DFT results

Within HSE06 defect energies with mass action, a crystal of WS2 grown at anion share 0.77 and a temperature of 1100 °C, with niobium doping of 10^20.5 per cm³ (remark: an upper limit) is found to have a log₁₀(compensating charge density/cm⁻³) of 12. Within r²SCAN, a crystal of Cu2O grown at anion share 1 and a temperature of 690 °C, with sodium doping of 10^18.5 per cm³ is found to have a log₁₀(compensating charge density/cm⁻³) of 14.62.